Simulation summary

Q: What does a mean-field microkinetic model on r²SCAN+rVV10//rev-vdW-DF2 (worse than guessing on published processes) give for thermal ALD of rhodium on (111)-oriented rhodium by sequential exposure to Rh(C2H4)2(acetylacetonate) and B2H6 (doses: 10 Pa for 2 s then 100 Pa for 10 s, with 5 s purges, acac: acetylacetonate) (remark: this model missed its lab check; the model has no sink for the precursor's carbon, so any that stays limits growth; saturation is unsure, as dense layers rebuild the surface; the slab's lower magnetic state isn't used; no growth of Rh, with solid B favoured; that may be false, as this functional puts deposition too far uphill)?
A: The net Rh gain per ALD cycle at a substrate temperature of 400 °C is 0.0055 atoms/nm².